We ran PBE on the (010) surface of HfZrO4 (Pc) (15.1 Å film) and found that its electron affinity is 3.5 eV. When the (11-20) facet of SnPbSSe (R3m, rhombohedral) (6.4 Å film) is calculated with r²SCAN, the electron affinity is 3.9 eV. When the (11-20) facet of ordered Zn0.5Hg0.5Te (R3m, rhombohedral) (4.5 Å film) is calculated with PBE, the electron affinity is 3.6 eV. When a 2D form of gallium(II) selenide is calculated with HSE06, the electron affinity is 3.6 eV. We ran HSEsol on the (110) facet of zinc-blende indium(III) phosphide (8.3 Å film) and found that its electron affinity is 3.8 eV. Measurements on the (110) surface of InP (F-43m) find an electron affinity of 4.38 eV (single crystal, (110) face, photoelectric threshold minus gap). We ran HSE06@PBE on a slab model of the (110) surface of indium(III) antimonide (about 9 Å thick, with As for the outermost Sb) and found that its electron affinity is 3.9 eV. We ran PBEsol on the (110) facet of B3 titanium monocarbide (11.6 Å film) and found that its electron affinity is 3.4 eV. We ran PBE on the (0001) surface of beta-Si3N4 (P63/m) (4.4 Å film) and found that its electron affinity is 4.6 eV. In the lab, Si3N4 (amorphous) shows an electron affinity of 2 eV. When the (100) facet of GaInAsSb (Pmm2, orthorhombic) (6.6 Å film) is calculated with PBE, the electron affinity is 4.5 eV. We ran PBE on a slab model of the (100) surface of zirconium dioxide (about 7 Å thick) and found that its electron affinity is 3.9 eV. When the (100) facet of TlSe-type thallium indium disulfide (7.7 Å film) is calculated with PBEsol, the electron affinity is 4.7 eV. When the (10-10) facet of Al2ScGa3N6 (P31m, trigonal) (14.5 Å film) is calculated with PBEsol, the electron affinity is 3.7 eV. We ran PBE on the (101) facet of Sr-122 (I4/mmm, tetragonal) (3.8 Å film) (remark: doubtful) and found that its electron affinity is 4.2 eV. We ran HSE06@PBE on a 2D form of SnHf2S3Se3 and found that its electron affinity is 5.2 eV. We ran revPBE+D3 on a 2D form of ordered SnS1.5Se0.5 (Pmn21, orthorhombic) (2 layers) (remark: doubtful) and found that its electron affinity is 5.0 eV. When the (11-20) facet of SnGe2SSe2 (P3m1, trigonal) (4.0 Å film) is calculated with HSE03, the electron affinity is 3.7 eV. When a 2D form of rucklidgeite (Bi2PbTe4) (R-3m, rhombohedral) (1 layer) is calculated with PBE, the electron affinity is 4.4 eV. We ran r²SCAN on a slab model of the (001) surface of magnesium sulphide (about 10 Å thick, with Sn for the outermost Mg) and found that its electron affinity is 3.6 eV. We ran HSE06@PBE on the (001) facet of rock-salt lithium bromide (16.5 Å film) and found that its electron affinity is 1.4 eV. When the (11-20) facet of ordered Si0.5Ge0.5 (R-3m, rhombohedral) (6.0 Å film, hydrogen-capped) is calculated with PBE, the electron affinity is 3.3 eV. We ran HSE06@PBE on the (100) facet of β-NaFeO2-type lithium gallium sulfide (9.8 Å film) and found that its electron affinity is 3.2 eV. We ran PBEsol on the (001) facet of neighborite (sodium magnesium fluoride) (8.0 Å film) and found that its electron affinity is 2.2 eV. We ran PBEsol on the (11-20) facet of AlInO3 (R3c, rhombohedral) (10.4 Å film) and found that its electron affinity is 5.0 eV. When a 2D form of lead(II) bromide (P63mc, hexagonal) (3 layers) is calculated with HSE03 (remark: doubtful), the electron affinity is 4.2 eV. When the (11-20) facet of Zn4CdSe3Te2 (R3m, rhombohedral) (4.2 Å film) is calculated with optB88-vdW, the electron affinity is 3.0 eV. When a 2D form of SnGePCl (Pmn21, orthorhombic) (2 layers) is calculated with HSE06@PBE, the electron affinity is 4.4 eV. We ran WC on the (11-20) facet of AlInPSb (P3m1, trigonal) (4.3 Å film) and found that its electron affinity is 3.9 eV. We ran HSE06@PBE on the (11-20) facet of ordered Mg0.5Zn0.5Se (P3m1, trigonal) (6.2 Å film) and found that its electron affinity is 3.3 eV. When the (11-20) facet of trigonal magnesium bismuthide (4.7 Å film) is calculated with SCAN, the electron affinity is 3.6 eV. When the (100) facet of SnTiSr2O6 (P4/mbm, tetragonal) (11.3 Å film) is calculated with r²SCAN, the electron affinity is 3.6 eV. When a 2D form of PbSb2Te4 (R-3m, rhombohedral) (1 layer) is calculated with LDA, the electron affinity is 4.6 eV. We ran WC on a (110) film of LiSi2N3 (about 9 Å thick (on the ordered crystal's own axes), with Cu for the outermost Li) and found that its electron affinity is 2.8 eV.